BEEF-vdW on rescaled rev-vdW-DF2 geometries run on P in place of one Al atom 4.4 Å below the Al/Ir-terminated IrAl(110) surface (remark: the same calculation in rev-vdW-DF2 missed its lab check on pure metals) finished: substitution energy (P taken from gaseous PH3 minus 3/2 H2, Al returned to solid Al) = 2.63 eV
r2SCAN+rVV10 run on hydroxyl-covered monoclinic HfO2(001) with a bridging OH density of 7.6 × 10¹⁴ cm⁻², surface O atom (bonded to H and 2 Hf, and to Mo of the adsorbate; 0.2 Å above the adsorbate-free surface's top heavy atom) beside the adsorbed product of the step O-H* + MoO2Cl2 → O-MoO2Cl* + HCl, areal coverage of 0.95 per square nanometer (remark: the product may have lower forms) finished: bond length O-H = 0.96 Å, shortest bond length O-Hf = 2.18 Å, longest bond length O-Hf = 2.39 Å, bond length O-Mo (to the adsorbate) = 2.23 Å
DD-PBE0 on HSE06 geometries run on rutile GeO2, vacant O site, charge +1, spin 1/2, about C2v symmetry, nucleus: O with 3 Ge at 1.88 to 1.90 Å, 1.9 Å from the atom with the most spin, mean of 4 alike (remark: this charge is never the stable one) finished: isotropic ¹⁷O hyperfine coupling a = -44.7 MHz, axial ¹⁷O hyperfine coupling b (A∥ = a + 2b) = -5.01 MHz, quadrupole coupling eQVzz/h of ¹⁷O = 8.03 MHz, net spin on the atom (in its Voronoi cell) = 0.038 electrons
DFT (PBEsol) run on Rh self-diffusion along the Σ5 (001) twist grain boundary in fcc Rh (remark: the same calculation in r2SCAN missed its lab check) finished: migration barrier of the Rh vacancy (along [310]) = 0.37 eV, migration barrier of the Rh vacancy (along [-130]) = 0.38 eV
PBE0-D3(BJ)//ωB97X-D3(BJ) run on polar dissociation of an isolated SnCl2(NH3) molecule to SnCl2⁻ and NH3⁺ by electron impact (remark: not checked against measurements) finished: thermochemical threshold energy at 0 K = 9.32 eV
HISS run on interstitial H near the interface of SiO2 on Si0.75Ge0.25(110) strained to Si, 0.1 Å into the Si0.75Ge0.25 from interface 2, bonded to 1 O at charge +1, bonded to 1 Si at charge -1 (remark: one site in one model; its depth differs with its charge; the same calculation in HSE06 missed its lab check) finished: transition level above valence band of Si0.75Ge0.25 (+1/-1) = 0.78 eV
optB88-vdW//rev-vdW-DF2 run on *PFO → *PF + *O over Ir(111) (remark: the same calculation in rev-vdW-DF2 missed its lab check) finished: activation barrier from the adsorbed reactant = 1.62 eV
B2GP-PLYP-D3(BJ)//ωB97X-D3(BJ) run on reaction BO(OH)(g) → BO(g) + OH(g) (remark: not checked against measurements) finished: bond dissociation energy at 0 K = 6.09 eV
HSE06 ΔSCF on r2SCAN+rVV10 geometries run on bare (100)-oriented silicon surface with asymmetric dimers in a primitive (2×2) pattern, Si atom (in C3H9Si; bonded to 3 C, and to Si of the surface) of the adsorbed product of the step SiMe3Cl → SiMe3* + Cl*, areal coverage of 0.85 per square nanometer (remark: its lab check passed, but had no case like this; the product may have lower forms) finished: core-level Si 2p3/2 binding energy (from the vacuum level of the adsorbate-free surface, calibrated to one measured line) = 104.83 eV, core-level Si 2p3/2 binding-energy shift (relative to the substrate's own line) = 0.54 eV
optB88-vdW//rev-vdW-DF2 run on *CO2 → *CO + *O over Ni(111) (remark: not checked against measurements) finished: reaction energy (each species adsorbed separately) = -1.07 eV
HSE06 on r2SCAN geometries run on a-GaZnO (Ga:Zn = 1:5), Ga atom (bonded to 4 O at 1.78 to 1.96 Å), melt-quench model no. 1, without defects (remark: such values missed their lab check; a learned potential made the glass) finished: quadrupole coupling C_Q of ⁷¹Ga = 29.5 MHz
rev-vdW-DF2 run on TiCl2 adsorbate on the silicon-terminated (111) face of C54-structured TiSi2 already covered by 13.2 additional silicon atoms per square nanometer, slab cell with a surface area of 1.36 nm² (remark: the search may have missed a lower arrangement of the layer) finished: shortest bond from adsorbate Ti to surface Si = 2.49 Å, longest Ti-Cl bond length within the adsorbate = 2.24 Å
r2SCAN meta-GGA run on F on O's site in amorphous Ga2O3, at an O site originally bonded to Ga at 1.81 Å, Ga at 1.87 Å, Ga at 1.92 Å (remark: a learned potential made the glass; not checked against measurements; one site in one model) finished: reaction energy of filling the O vacancy (negative if favourable) (from ½F2, charge 0 when empty and +1 when filled, Fermi level at the conduction band minimum) = -4.04 eV, reaction energy of filling the O vacancy (negative if favourable) (from ½F2, charge +2 when empty and +1 when filled, Fermi level at the conduction band minimum) = -4.75 eV
HSE06 ΔSCF on r2SCAN geometries run on amorphous In-Zn oxide (In:Zn = 1:1), nearest metal to an H on metal at interstitial H (charge -1) (remark: not checked against measurements; a learned potential made the glass; some sites may ionize in a larger cell; some sites include a lasting rearrangement of the glass; most sites probably have a lower form) finished: scatter (1σ) of the core-level Zn 2p binding-energy shift (over 10 sites where that is Zn) = 0.26 eV
rev-vdW-DF2 run on copper film strained to the in-plane lattice constant of bare TaC(100) (remark: the same calculation in r2SCAN+rVV10 missed its lab check on wetting) finished: energy per atom to add monolayer 1 from the unstrained bulk metal (negative if it wets) = 0.61 eV, energy per atom to add monolayer 2 from the unstrained bulk metal = -0.20 eV, energy per atom to add monolayer 3 from the unstrained bulk metal = 0.11 eV, change in surface energy from the first monolayer, against the bulk metal = 0.99 J/m², binding energy per atom of the first monolayer against free atoms (positive if bound) = 2.99 eV
PBE0-D3(BJ)//ωB97X-D3(BJ) run on gas-phase dissociation AlCl2(hfac) → AlCl2 + hfac, hfac: hexafluoroacetylacetonato (remark: not checked against measurements) finished: bond dissociation energy at 0 K = 5.75 eV